Simulation summary

compound & space group & method & result \\
\hline
β-germanium telluride & - & DFT (r2SCAN) & net spin moment 0.0 Bohr magnetons per atom \\
yttrium nitrate & R3 & GW (G0W0@HSE06) & computed bandgap 8.8 eV \\